Compound & Space group & System & Theory & Remark & Result & experiment \\
\hline
AgCuHgSnS4 & No. 82 & - & SCAN+rVV10 & - & calculated VBM–CBM gap 0.00 eV & - \\
In2SnBr2I2 & C2/m & - & r2SCAN & without LO-TO splitting & highest optical phonon frequency at Γ 115 1/cm & - \\
Cu2SnGeAs4 & No. 82 & - & SevenNet-0 (machine-learned potential) & - & formation energy 0.01 eV per atom & - \\
TiNiCuAl & No. 216 & +1% equibiaxial strain in (001), other strain components zero & HSE12s & without LO-TO splitting & highest optical phonon frequency at Γ 305 1/cm & - \\
BeCdZnTe2Se & No. 5 & - & PBEsol & without LO-TO splitting & highest optical phonon frequency at Γ 465 1/cm & - \\
BaNiSn3 & No. 107 & - & r2SCAN & - & near-Fermi-level density of states (DOS, window half-width ≈ 0.2 eV) 0.357 states/eV per atom; Drude plasma energy ħω_p averaged over directions 4.185 eV; bare in-plane plasma frequency ωp,ab 4.465 eV; c-axis unscreened plasma energy 3.561 eV; (ρλ)_avg over directions 19.38 10⁻¹⁶ Ω m²; resistivity–mean free path product in the basal plane 17.16 10⁻¹⁶ Ω m² & - \\
CsCl-type RuSi & Pm-3m & +3.38% shear strain between [110] and [001] & HSE06 & - & near-Fermi-level density of states (DOS, window half-width ≈ 0.2 eV) 0.128 states/eV per atom; strain energy per atom 3.855 meV atom⁻¹; shear stress 3.045 GPa & - \\
Rb4Li2BiSb & No. 38 & uniaxial [001] strain of -3% & HSE12 & - & lowest Γ-point phonon frequency excluding acoustic modes (imaginary reported as negative) 40.68 1/cm & - \\
HfZrZnIn & No. 99 & in the HfTiZnIn lattice & LDA & - & near-Fermi-level density of states (DOS, window half-width ≈ 0.2 eV) 0.683 states/eV per atom; average Fermi velocity 3.556 10⁵ m/s & - \\
InB3N4 & No. 215 & (111) in-plane biaxial strain of +2% & SCAN & - & strain energy per atom 9.265 meV atom⁻¹; mean in-plane stress σ∥ (positive = tensile) 10.15 GPa & - \\
Nb2B & No. 160 & - & LDA & doubtful: it includes the strain energy of another functional's geometry & formation energy -0.24 eV per atom & - \\
Zn5Se4Te & I-4m2 & -1% biaxial strain in the (100) plane & HSE06 & - & calculated VBM–CBM gap 2.00 eV & - \\
PtRhAl2 & I4/mmm & - & PBEsol & - & volume 13.7 Å^3/atom & - \\
GaAl3BAs5 & No. 160 & (0001) in-plane biaxial strain of +0.75% & PBEsol & - & lowest Γ-point phonon frequency excluding acoustic modes (imaginary reported as negative) 46.43 1/cm & - \\
LaAl2B2 & P-3m1 & - & PBEsol & - & near-Fermi-level density of states (DOS, window half-width ≈ 0.2 eV) 0.482 states/eV per atom; Drude plasma energy ħω_p averaged over directions 4.421 eV; bare in-plane plasma frequency ωp,ab 4.367 eV; c-axis unscreened plasma energy 4.528 eV; (ρλ)_avg over directions 13.59 10⁻¹⁶ Ω m²; resistivity–mean free path product in the basal plane 13.68 10⁻¹⁶ Ω m² & - \\
B4 zinc(II) oxide & - & (10-10) in-plane biaxial strain of -0.75% & HSE06 & - & calculated VBM–CBM gap 2.51 eV & unstrained ZnO (wurtzite, P63mc): band gap 3.2 eV \\
BaLaNi2Sb2 & No. 164 & - & HSE06 & - & calculated VBM–CBM gap 0.00 eV & - \\
K2Na2SiCN4 & No. 8 & - & PBEsol+D3(BJ) & doubtful: it includes the strain energy of another functional's geometry & K4SiCN4–Na4SiCN4 mixing energy (C2/m endmembers as reference) 49.25 meV atom⁻¹ & - \\
CdHg2Zn3Te6 & No. 25 & - & Stillinger-Weber (force field) & without LO-TO splitting & highest optical phonon frequency at Γ 268 1/cm & - \\
alpha-arsenic tritelluride & No. 12 & (001) in-plane biaxial strain of +1% & r2SCAN+D3(BJ) & - & calculated VBM–CBM gap 0.51 eV & unstrained As2Te3 (monoclinic, C2/m): band gap 1.0 eV (0 K) \\
RbY2InS4 & No. 187 & - & PBEsol+SOC & - & elastic constant C13 28.01 GPa; elastic constant C33 89.17 GPa; elastic constant C44 25.38 GPa; Hill-averaged Poisson ratio 0.261; longitudinal wave velocity of the polycrystalline aggregate 4.484 km s⁻¹; vt (polycrystal) 2.552 km s⁻¹ & - \\
WRh & No. 129 & in the WAg lattice & PBEsol & - & near-Fermi-level density of states (DOS, window half-width ≈ 0.2 eV) 1.010 states/eV per atom & - \\
Ga3Al2P2Sb3 & No. 160 & - & r2SCAN & - & lowest Γ-point phonon frequency excluding acoustic modes (imaginary reported as negative) 38.12 1/cm & - \\
NaAlP2Se3S3 & No. 1 & - & HSE06+D3 & - & Γ-point frequency of the computational cell's topmost phonon branch 564.5 1/cm; NaAlP2Se6–NaAlP2S6 mixing energy (C2 endmembers as reference) 5.815 meV atom⁻¹ & - \\